First-principles data

| Formula | Symmetry | System | Theory | Remark | Result |
|---|---|---|---|---|---|
| interstitial Li in a-C:H (36 at.% H) | - | for q = 0, averaged over cells with only the lowest-energy site of each counted | r2SCAN | the glass is a bond-switching model; charge or spin leaves the guest in some cells | atoms-in-molecules (AIM) charge on Li 0.88 e; total spin magnetic moment 1 Bohr magnetons |
| Si2Ta | P6_222, #180 | Li on the Si site | r2SCAN | - | partial charge on lithium from Bader analysis 0.82 e; Li magnetic moment 0.0 Bohr magnetons; relaxation volume 2.0 Å³; nearest Li–Si separation 2.51 Å; nearest Li–Ta separation 2.67 Å |
| TiTaN2 | I41/amd | Li migration by the interstitial mechanism, an ordered alloy | r2SCAN | - | q_Bader(Li) at the transition state 0.80 e; magnetic moment of Li at the transition state 0.0 Bohr magnetons; saddle-point relaxation volume 11.7 Å³; shortest Li–N separation in the transition-state geometry 1.72 Å; shortest Li–Ti separation in the transition-state geometry 1.91 Å; shortest Li–Ta separation in the transition-state geometry 2.19 Å |
| Al3Ti | I4/mmm, #139 | Li diffusing by the vacancy mechanism, Al-site substitutional–vacancy pair, vacancy also on the Al site | r2SCAN | - | lithium Bader net charge in the minimum-energy state 0.84 e; μ(Li) in the lowest-energy state 0.0 Bohr magnetons; relaxation volume in the lowest-energy state -0.1 Å³; shortest Li-Al distance in the lowest-energy state 2.74 Å; shortest Li-Ti distance in the lowest-energy state 2.79 Å |